{"formula": "BiSb3Te6", "sg": "Cm", "case": "+3% biaxial strain in the (100) plane, other dimensions held", "xc": "LDA", "remark": "doubtful", "density of states within about 0.2 eV of the Fermi level [states/eV per atom]": 0.071}
{"formula": "A15 V₃Pd", "xc": "LDA", "density of states within about 0.2 eV of the Fermi level [states/eV per atom]": 1.489}
{"formula": "orthorhombic ordered CrP₀.₅As₀.₅", "sg": "Pmn2₁", "xc": "PBE", "remark": "doubtful", "density of states within about 0.2 eV of the Fermi level [states/eV per atom]": 0.999}
{"formula": "germanium", "case": "free-standing 2D crystal", "xc": "PBEsol", "remark": "doubtful", "density of states within about 0.2 eV of the Fermi level [states/eV per atom]": 0.141}
{"formula": "orthorhombic LiTi₃O₄", "sg": "Cmmm", "case": "at 15 GPa", "xc": "r2SCAN", "density of states within about 0.2 eV of the Fermi level [states/eV per atom]": 0.387}
{"formula": "cubic Pb₂CoWS₆", "sg": "Fm3̄m", "case": "at 8 GPa", "xc": "PBE", "remark": "doubtful", "density of states within about 0.2 eV of the Fermi level [states/eV per atom]": 0.478, "spin polarisation near the Fermi level [%]": 16.82}
{"formula": "cubic Mg₂PdAl", "sg": "F4̄3m", "xc": "PBEsol", "density of states within about 0.2 eV of the Fermi level [states/eV per atom]": 0.250, "mean Fermi velocity [10⁵ m/s]": 10.38, "shear modulus (Hill average) [GPa]": 28.28, "Young's modulus (Hill average) [GPa]": 76.58, "elastic constant C11 [GPa]": 96.73, "elastic constant C12 [GPa]": 82.98}
{"formula": "orthorhombic ordered Sn₀.₅Ge₀.₂₅Si₀.₂₅", "sg": "Pmm2", "case": "+1.5% biaxial strain in the (100) plane", "xc": "PW91", "density of states within about 0.2 eV of the Fermi level [states/eV per atom]": 0.082}
{"formula": "monoclinic TaSi₃C₄", "sg": "Cm", "xc": "PBEsol", "density of states within about 0.2 eV of the Fermi level [states/eV per atom]": 0.285}
{"formula": "L10 CuAu", "sg": "P4/mmm", "xc": "PBEsol", "density of states within about 0.2 eV of the Fermi level [states/eV per atom]": 0.291}
{"formula": "rhombohedral FeSnS₃", "sg": "R3m", "xc": "rev-vdW-DF2", "remark": "not the ground state", "density of states within about 0.2 eV of the Fermi level [states/eV per atom]": 0.845, "spin polarisation near the Fermi level [%]": -60.52, "largest spin moment on one atom [μB]": 1.231}
{"formula": "Pd3Au3Sn2", "sg": "Pmm2", "case": "on the lattice of Pd3Cu3Sn2", "xc": "SCAN", "density of states within about 0.2 eV of the Fermi level [states/eV per atom]": 0.302}
{"formula": "fluorite-type nickel disilicide", "xc": "PBEsol", "density of states within about 0.2 eV of the Fermi level [states/eV per atom]": 0.295, "mean Fermi velocity [10⁵ m/s]": 6.607}
{"formula": "orthorhombic Sr₂PtO₂S₂", "sg": "Imm2", "case": "+1% uniaxial strain along [001]", "xc": "r2SCAN", "remark": "doubtful", "density of states within about 0.2 eV of the Fermi level [states/eV per atom]": 0.074}
{"formula": "Hf4NbN5", "sg": "I4/mmm", "xc": "BLYP", "density of states within about 0.2 eV of the Fermi level [states/eV per atom]": 0.295}
{"formula": "cubic lanthanum hexaboride", "sg": "Pm3̄m", "xc": "rSCAN", "density of states within about 0.2 eV of the Fermi level [states/eV per atom]": 0.124}
{"formula": "rhombohedral AgCuPdSn", "sg": "R3m", "case": "on the lattice of AgCuNiSn", "xc": "PBEsol", "density of states within about 0.2 eV of the Fermi level [states/eV per atom]": 0.308}
{"formula": "trigonal AgAuB₂C₂", "sg": "P3̄m1", "case": "-3% biaxial strain in the (0001) plane, other dimensions held", "xc": "r2SCAN+rVV10", "density of states within about 0.2 eV of the Fermi level [states/eV per atom]": 0.227}
{"formula": "cubic LaZn", "sg": "Pm3̄m", "case": "on the lattice of YZn", "xc": "MS2", "density of states within about 0.2 eV of the Fermi level [states/eV per atom]": 0.878, "mean Fermi velocity [10⁵ m/s]": 5.246}
{"formula": "YInGa2N4", "sg": "Pmmm", "case": "at 10 GPa", "xc": "vdW-DF", "remark": "doubtful", "density of states within about 0.2 eV of the Fermi level [states/eV per atom]": 0.135}
{"formula": "trigonal Ge₃C", "sg": "P3m1", "case": "-0.8% uniaxial strain along [11-20]", "xc": "GFN1-xTB (tight binding)", "density of states within about 0.2 eV of the Fermi level [states/eV per atom]": 0.091, "energy relative to the unstrained cell [meV/atom]": 0.370, "uniaxial stress, positive in tension [GPa]": -0.795}
{"formula": "rhombohedral CuBiTe₂", "sg": "R3̄m", "xc": "PBEsol", "density of states within about 0.2 eV of the Fermi level [states/eV per atom]": 0.346, "mean Fermi velocity [10⁵ m/s]": 7.105}
{"formula": "tetragonal Fe₂CoPd", "sg": "P4/mmm", "xc": "PBEsol", "density of states within about 0.2 eV of the Fermi level [states/eV per atom]": 0.755, "mean Fermi velocity [10⁵ m/s]": 3.304, "spin polarisation near the Fermi level [%]": -60.96, "largest spin moment on one atom [μB]": 2.794}
{"formula": "rhombohedral NiCu₅Al₂", "sg": "R3̄m", "case": "-3% biaxial strain in the (11-20) plane, other dimensions held", "xc": "PBEsol", "density of states within about 0.2 eV of the Fermi level [states/eV per atom]": 0.298, "mean in-plane stress, positive in tension [GPa]": -13.55}
{"formula": "tetragonal ordered Zr₀.₅Ti₀.₅N", "sg": "P4/mmm", "xc": "PBEsol", "density of states within about 0.2 eV of the Fermi level [states/eV per atom]": 0.402, "mean Fermi velocity [10⁵ m/s]": 7.548, "shear modulus (Hill average) [GPa]": 173.6, "Young's modulus (Hill average) [GPa]": 430.8, "elastic constant C11 [GPa]": 502.8, "elastic constant C12 [GPa]": 214.0}
{"formula": "trigonal HfTiNbN₃", "sg": "P3m1", "xc": "PBE", "density of states within about 0.2 eV of the Fermi level [states/eV per atom]": 0.411}
{"formula": "orthorhombic Ag₃Cu₃Sn₂", "sg": "Pmm2", "case": "-0.75% biaxial strain in the (100) plane", "xc": "PBE", "density of states within about 0.2 eV of the Fermi level [states/eV per atom]": 0.274, "mean in-plane stress, positive in tension [GPa]": -0.740}
{"formula": "NiAs-type molybdenum mononitride", "xc": "r2SCAN+rVV10", "density of states within about 0.2 eV of the Fermi level [states/eV per atom]": 0.443, "mean Fermi velocity [10⁵ m/s]": 7.282}
{"formula": "rhombohedral AuTlO₂", "sg": "R3̄m", "xc": "PBE", "density of states within about 0.2 eV of the Fermi level [states/eV per atom]": 0.302, "mean Fermi velocity [10⁵ m/s]": 3.186}
{"formula": "Mn2CoPd", "sg": "P4/mmm", "xc": "r2SCAN+rVV10", "density of states within about 0.2 eV of the Fermi level [states/eV per atom]": 0.354, "mean Fermi velocity [10⁵ m/s]": 4.885, "spin polarisation near the Fermi level [%]": 41.71, "largest spin moment on one atom [μB]": 3.671}
{"formula": "tetragonal TiMoRu₂", "sg": "P4/mmm", "xc": "r2SCAN", "density of states within about 0.2 eV of the Fermi level [states/eV per atom]": 0.700, "mean Fermi velocity [10⁵ m/s]": 4.589}
{"formula": "IrAl3", "sg": "R-3m", "xc": "LAK", "density of states within about 0.2 eV of the Fermi level [states/eV per atom]": 0.361, "mean Fermi velocity [10⁵ m/s]": 6.859}